Calculated properties

Q: What does MACE-MPA-0 (machine-learned potential) give for Cu2CdSnS2Te2 (space group C2, no. 5)?
A: The Voigt–Reuss–Hill shear modulus is 16.52 GPa, the Young's modulus (Voigt–Reuss–Hill average) is 44.33 GPa, the maximum phonon frequency at Γ (simulation cell) is 273.8 cm^-1, the polycrystalline Poisson's ratio ν (Hill average) is 0.341, the longitudinal sound velocity vl (polycrystalline) is 3.568 km/s and the transverse wave speed cT in a polycrystalline solid is 1.752 km/s.

Task: estimate the PET-MAD-S 1.6 (machine-learned potential) result for TiV2Si2C5 (space group P3m1, no. 156).
Answer: Voigt–Reuss–Hill shear modulus 107.0 GPa, Young's modulus (Voigt–Reuss–Hill average) 272.3 GPa, C11 366.1 GPa, C12 116.6 GPa, C13 110.2 GPa and C33 387.2 GPa

Q: What does PET-MAD-S 1.6 (machine-learned potential) give for ScBSe3 (space group R-3c, no. 167)?
A: The Voigt–Reuss–Hill shear modulus is 32.38 GPa, the Young's modulus (Voigt–Reuss–Hill average) is 82.84 GPa, the C11 is 124.8 GPa, the C12 is 48.18 GPa, the C13 is 39.65 GPa and the C33 is 77.01 GPa.

Q: What does PET-OMAD-S (machine-learned potential) give for BeHg4Se5 (beryllium mercury selenide) (space group I-4, no. 82)?
A: The Voigt–Reuss–Hill shear modulus is 18.22 GPa, the Young's modulus (Voigt–Reuss–Hill average) is 49.15 GPa, the C11 is 72.79 GPa, the C12 is 40.82 GPa, the C13 is 47.80 GPa and the C33 is 70.13 GPa.

Task: estimate the MACE-MPA-0 (machine-learned potential) result for intermetallic Sc2CuAl3 (space group P-6m2, no. 187).
Answer: Voigt–Reuss–Hill shear modulus 59.43 GPa, Young's modulus (Voigt–Reuss–Hill average) 141.8 GPa, polycrystalline Poisson's ratio ν (Hill average) 0.193, longitudinal sound velocity vl (polycrystalline) 6.542 km/s, transverse wave speed cT in a polycrystalline solid 4.034 km/s and Debye temperature from elastic wave velocities 507.8 K

Task: estimate the EAM (force field) result for intermetallic MgCuAl (space group Imma, no. 74).
Answer: Voigt–Reuss–Hill shear modulus 25.19 GPa, Young's modulus (Voigt–Reuss–Hill average) 68.72 GPa, polycrystalline Poisson's ratio ν (Hill average) 0.364, longitudinal sound velocity vl (polycrystalline) 5.573 km/s, transverse wave speed cT in a polycrystalline solid 2.579 km/s and Debye temperature from elastic wave velocities 337.8 K

Q: What does PBEsol give for Ga3AlSbP3 (space group Pm, no. 6)?
A: The Voigt–Reuss–Hill shear modulus is 42.68 GPa, the Young's modulus (Voigt–Reuss–Hill average) is 107.5 GPa, the polycrystalline Poisson's ratio ν (Hill average) is 0.260, the empirically predicted hardness HV is 6.444 GPa and the longitudinal sound velocity vl (polycrystalline) is 5.571 km/s.

Q: What does MACE-MPA-0 (machine-learned potential) give for PtNi2Si4 (platinum nickel silicide) (space group R-3m, no. 166)?
A: The Voigt–Reuss–Hill shear modulus is 60.90 GPa, the Young's modulus (Voigt–Reuss–Hill average) is 162.9 GPa, the C11 is 225.8 GPa, the C12 is 153.1 GPa, the C13 is 106.4 GPa and the C33 is 330.4 GPa.